First-principles data

polar Pca2₁ phase of Hf0.5Zr0.5O2 with 6.25 cat.% Sn, (001) film with ε_xx = ε_yy = 0% in the film plane, one Hf15Zr15Sn2O64 SQS supercell, homogeneous reversal via space group Pbcm, O atoms traversing the cation planes; HSE06 on r2SCAN+rVV10 geometries (remark: not checked against measurements); switching barrier: 182.8 meV per formula unit